the reaction SiI3N(C(CH3)(NCH(CH3)2))(CH(CH3)2)* → iPr-amd* + SiI3* on Si-terminated NiSi2(111), iPr-amd: N,N'-diisopropylacetamidinate by r2SCAN+rVV10//rev-vdW-DF2 (remark: the same calculation in rev-vdW-DF2 missed its lab check; a lower, chelated state may have been missed) -> forward activation barrier from the adsorbed reactant 1.77 eV
ordered Hf0.5Zr0.5O2 (#7), substitutional platinum on the hafnium site (Pt_Hf), overall spin moment 1 μB when the defect charge is -3, 0 μB when it is -4 by DFT-r2SCAN (remark: it has rearranged away from the named sites; one charge is never the lowest (negative U); the host also self-traps holes; such energies were too low in their lab check) -> vertical emission energy for radiative hole capture at charge state -4 1.54 eV, vertical photoionization energy for hole emission from charge state -3 4.31 eV
an isolated pair of neutral Ag and Re atoms, lowest electronic state found, relative to the separate atoms by scalar-relativistic Hartree-Fock (remark: not checked against measurements) -> interatomic potential energy U(r) at r = 0.4 Å 7898.2 eV, interatomic potential energy U(r) at r = 0.45 Å 5454.4 eV, interatomic potential energy U(r) at r = 0.5 Å 3866.5 eV, interatomic potential energy U(r) at r = 0.6 Å 2097.5 eV, interatomic potential energy U(r) at r = 0.7 Å 1203.9 eV, interatomic potential energy U(r) at r = 0.8 Å 703.8 eV
the gas-phase reaction CH2CHCHCO → CH2CHCH + CO by rev-vdW-DF2//PBE0-D3(BJ) (remark: not checked against measurements; a species has a lower, rearranged form) -> ΔH_rxn at 298 K 303.7 kJ mol⁻¹